When a Co-on-Sn substitution (Co_Sn) in alpha-tin monosulfide (1/16 substitution) is calculated with r2SCAN, the net magnetic moment of the simulation cell (spin only) is 3 μ_B and the maximum spin magnetic moment on a single atom is 2.355 μ_B.